Calculated properties

1. CdAsP [I212121]: DFT (PBEsol) bulk modulus 48 GPa
2. AsIn3PSb [No. 8]: DFT-LDA bulk modulus 58 GPa
3. BGaP2 [No. 160]: DFT (PBE) bulk modulus 103 GPa
4. Cu2Hf4LiNaSe10 [No. 38]: MACE-MPA-0+D3(BJ) (machine-learned potential) bulk modulus 44 GPa